With r²SCAN, we obtain for an In atom (bonded to 5 O; 2.55 Å from the defect) at interstitial H (charge +1; as a hydroxyl; nearest metals Zn at 2.5 Å, In at 2.6 Å, Ga at 2.6 Å, Zn at 2.6 Å and Zn at 2.8 Å) in a-InGaZnO4 at a low density of 4.75 g/cm³ (remark: not checked against measurements; a learned potential made the glass; includes a lasting rearrangement of the glass; without the cell's charged background, about 0.2 eV higher per unit of positive charge; with the core hole its sign may differ) an In 1s XPS binding energy shift (initial-state approximation) referenced to the mean of all In sites in the defect-free film of 0.10 eV and an initial-state In 1s core-level binding energy shift relative to the same atom in the defect-free structure of 0.03 eV.